First-principles data

DD-PBE0 on HSE06 geometries gives chromium incorporated on the lanthanum sublattice in hexagonal La$_{2}$O$_{3}$ (charge 0, spin 3/2, about Cs symmetry, nucleus: La with 7 O at 2.37 to 2.78 Å, 3.9 Å from the atom with the most spin, mean of 2 alike) (remark: hardly checked against measurements for such a metal; the isotropic part lacks core polarization) an isotropic ¹³⁹La hyperfine coupling a of -1.31 MHz and an axial ¹³⁹La hyperfine coupling b (A∥ = a + 2b) of -0.26 MHz.